[hybrid DFT (HSE06)] NaAg3Ge2O6 (P63/mcm): calculated band gap = 1.76 eV
[hybrid DFT (HSE06)] pyrite-type SnN2: calculated band gap = 2.35 eV
[vdW-DF-cx] Rb2Na12Sr3Te10 (R-3m, no. 166): calculated band gap = 1.63 eV
[hybrid DFT (HSE06)] Li2AgAs (Cmcm, no. 63): calculated band gap = 0.47 eV
[hybrid DFT (HSE06)] Sr9Pb3Ir8O36 (R32, no. 155): calculated band gap = 1.75 eV
[hybrid DFT (HSE06)] Ba3Si4Se (I4/mcm, no. 140): calculated band gap = 1.20 eV
[hybrid DFT (HSE06)] ordered Mg0.75Zn0.25O (I4/mmm, no. 139): calculated band gap = 4.40 eV
[HSEsol] Cs17Pr18AgS36 (P3m1, no. 156) (remark: 4f levels left out): calculated band gap = 2.85 eV
[HSE06 with spin-orbit coupling] Rb2BiSbTe4 (R-3m, no. 166): calculated band gap = 0.72 eV
[r2SCAN+rVV10] Hg(UO2)2(SeO4)3 (P-1): calculated band gap = 2.17 eV
[hybrid DFT (HSE06)] YGa8Al7As16 (I-42m, no. 121): calculated band gap = 1.74 eV
[r2SCAN+U] GdGaTiO5 (Pbam, no. 55): calculated band gap = 2.92 eV
[r2SCANh] Ag15ZnTiP15N32 (I-4, no. 82): calculated band gap = 3.17 eV
[hybrid DFT (HSE06)] La2(CO3)3 (R-3c, no. 167): calculated band gap = 6.24 eV
[G0W0 with spin-orbit coupling] GaSi3C3N (Pmm2): calculated band gap = 2.63 eV
[DFT (r2SCAN)] SmNi4Sb2 (I4/mcm, no. 140) (remark: 4f levels left out): calculated band gap = 0.00 eV
[DFT (PBEsol)] YbSc4O6 (Cmcm, no. 63): calculated band gap = 0.00 eV
[QSGW] silver(III) fluoride (AgF3) (C2/c, no. 15): calculated band gap = 3.88 eV
[hybrid DFT (HSE06)] In31NbSe32 (R3m, no. 160): calculated band gap = 0.92 eV
[G0W0 with spin-orbit coupling] Zn4Be3H4Te5 (C2, no. 5): calculated band gap = 3.33 eV
[DFT (r2SCAN)] vanadyl molybdate (VMoO5) (Pnma, no. 62): calculated band gap = 1.01 eV; vs measured: VMoO5 (P4/n): optical gap = 0.9 eV (direct allowed extrapolation, lower of two edges, photoacoustic spectroscopy)
[hybrid DFT (HSE06)] LiV2Mo2O8(AsO4) (P21/c, no. 14): calculated band gap = 2.54 eV
[hybrid DFT (HSE06)] Bi2Se2S (Pnma, no. 62): calculated band gap = 1.54 eV
[GW (G₀W₀@r2SCAN)] olivine-type LiScSiO4, start: r²SCAN: calculated band gap = 8.13 eV